crystal	case	functional	remark	log10 k_fwd (k_fwd in s⁻¹, adsorbed reactant) at 250 °C
a-HfO2 (6.7 OH/nm²)	reaction [C6H4N3]* + Hf(NMe2)4 → NMe2* + [C6H4N3]Hf(NMe2)3* (Hf(NMe2)4 = tetrakis(dimethylamido)hafnium) at a full inhibitor layer of benzotriazole (bound by benzotriazole + OH* → C6H4N3* + H2O; 4.2 per nm²), less one molecule per cell,, 1.19 nm² slab cell, gas phase at 10 Pa	transition-state theory on rev-vdW-DF2//r²SCAN+rVV10	not checked against measurements; from a constrained structure, not a true saddle; one patch of a glass that a learned potential made; the top is only an upper limit; the top may be a constrained point on the way into the layer; the top of the way in, as none of the reaction's own was located; with estimated vibrations	-4.3